Calculations on Cu2TaNbO6 (space group R3) with PBE+U (remark: doubtful) yield an orientationally averaged effective hole mass (harmonic average) of 2.996 m₀.